First-principles data

- V3CoIr6 [P2_1/m]: r²SCAN volume 13.5 Å³/atom
- Ca2Ru2O7 [Ima2], 99Ru Mössbauer spectroscopy: r²SCAN mean isomer shift against Ru metal 0.08 mm/s